Computed values

We ran HISS on an N vacancy decorated with 2 F atoms in the interfacial region of Si<sub>3</sub>N<sub>4</sub> on the polar faces of Al<sub>0.25</sub>Ga<sub>0.75</sub>N (1.2 Å into the amorphous Si3N4 from interface 1, the metal face, (0001), of Al0.25Ga0.75N against Si3N4) (remark: one site in one model; shallow levels aren't counted) and found that its stable charge state across the Al<sub>0.25</sub>Ga<sub>0.75</sub>N band gap is 1 e.